First-principles data

1. rhombohedral ScLiS2 (No. 166): r2SCAN meta-GGA hole effective mass mh* in the (001) plane 0.65 mₑ, c-axis hole mass mh,c 1.3 mₑ
2. trirutile CoSb2O6: r2SCAN+U bandgap pressure coefficient αP 25.0 meV/GPa, calculated volume deformation potential of the band gap aV -4.90 eV, calculated direct band gap deformation potential ∂Eg,dir/∂ln V -4.90 eV, logarithmic derivative of the magnetic moment with respect to volume 0.00, inverse volume compressibility 196 GPa
3. C3H6BiI2NS2 (C2/c): r2SCAN+rVV10 average net Bader charge per N atom -1.28 e, average net Bader charge per H atom 0.07 e, average net Bader charge per Bi atom 1.28 e, average net Bader charge per C atom 0.28 e, average net Bader charge per S atom -0.14 e, average net Bader charge per I atom -0.48 e
4. orthorhombic ZnHf2B2 (No. 65): r2SCAN meta-GGA absorptive part of the interband relative permittivity at 0.5 eV 20, absorptive part of the interband relative permittivity at 0.75 eV 17, absorptive part of the interband relative permittivity at 1 eV 16, absorptive part of the interband relative permittivity at 1.25 eV 17, absorptive part of the interband relative permittivity at 1.5 eV 18, absorptive part of the interband relative permittivity at 2 eV 15
5. orthorhombic Ru3Er2Ge5 (No. 72): r2SCAN meta-GGA rigidity modulus 76.1 GPa, Young's modulus 196 GPa, Poisson ratio 0.29, crystallographic density Dx 9.62 g/cc, inverse volume compressibility 151 GPa, universal anisotropy 0.13
6. LaRuRhAs2 (I-4m2): r2SCAN meta-GGA absorption cross section per particle volume (C_abs/V) for a small sphere immersed in water, 400 to 700 nm 17 μm²/μm³, absorption cross section per particle volume (C_abs/V) for a small sphere immersed in water, 700 to 1350 nm 6.4 μm²/μm³
7. monoclinic AuAgS2 (No. 12): r2SCAN+rVV10 C11 53.6 GPa, C12 26.0 GPa, C13 32.4 GPa, C22 150 GPa, C23 51.9 GPa, C33 71.3 GPa
8. tetragonal Al2Ru2Sc (No. 127): r2SCAN meta-GGA absorptive part of the interband relative permittivity at 3 eV 8.8, absorptive part of the interband relative permittivity at 5 eV 9.7
9. monoclinic Ag2Sr3Si4 (No. 12): r2SCAN meta-GGA unscreened Drude plasma energy 3.07 eV, lowest of the three principal unscreened plasma energies 1.65 eV, lowest-energy plasmon 12.55 eV, solar absorptance of an opaque sample 58 %, luminous transmittance T_lum for a 10 nm thin film 40 %, hyperbolic bandwidth 0.23 eV
10. tetragonal AgMg2Ge2 (No. 127): r2SCAN meta-GGA hyperbolic bandwidth 0.00 eV, mean imaginary dielectric constant ε₂ due to interband transitions at wavelengths of 800 to 2500 nm 16
11. monoclinic PdNi3Zr2HfAs4 (No. 6): r2SCAN meta-GGA EFG Vzz (Hf) -13.1 ×10²¹ V/m², Hf quadrupolar asymmetry parameter ηQ 1, unsigned quadrupole coupling constant (QCC) of Hf 1067 MHz, position of the highest-frequency peak in the hafnium NQR spectrum 204 MHz
12. orthorhombic ordered YIn1.5Ga1.5 (No. 47): r2SCAN meta-GGA real part of the dielectric function at 633 nm -14, optical dielectric constant (imaginary part, 633 nm) 29
13. monoclinic Zn3Pt7 (No. 12): r2SCAN meta-GGA bulk resistivity times mean free path along the axis where the product is largest 17.8 ×10⁻¹⁶ Ω m²
14. monoclinic Sn4Ti3Zr2 (No. 14): r2SCAN meta-GGA C11 199 GPa, C12 73.3 GPa, C13 61.2 GPa, C22 201 GPa, C23 62.6 GPa, C33 223 GPa
15. tetragonal AlPdNb (No. 107): r2SCAN meta-GGA hyperbolic bandwidth 0.00 eV, mean imaginary dielectric constant ε₂ due to interband transitions at wavelengths of 800 to 2500 nm 31
16. AgCuZnGeTe4 (I-4): r2SCAN+rVV10 average Bader volume of Ag 24.3 Å³, average Bader volume of Cu 16.7 Å³, average Bader volume of Zn 17.5 Å³, average Bader volume of Ge 21.2 Å³, average Bader volume of Te 36.8 Å³